Simulation summary

1. gaseous Ni(EtCp)(CH3): PBE0-D3(BJ)//ωB97X-D3(BJ) (remark: the singlet is spin-contaminated, so the true gap may be twice this) E(singlet) − E(triplet) 37.6 kJ mol⁻¹
2. gaseous Co(cyclo[C(CHCH3)CHCHCHCH])(EtCp): PW6B95-D3(BJ)//ωB97X-D3(BJ) E(singlet) − E(triplet) 30.1 kJ mol⁻¹
3. gaseous RhO(acac)(cod), acac: acetylacetonate, cod: 1,5-cyclooctadiene: ωB97M-V//ωB97X-D3(BJ) (remark: the singlet is spin-contaminated, so the true gap may be twice this) E(singlet) − E(triplet) 18.4 kJ mol⁻¹
4. gaseous Ni((CH3)3CNH)Cl: ωB97M-V//ωB97X-D3(BJ) (remark: the singlet is spin-contaminated, so the true gap may be twice this) E(singlet) − E(triplet) 45.5 kJ mol⁻¹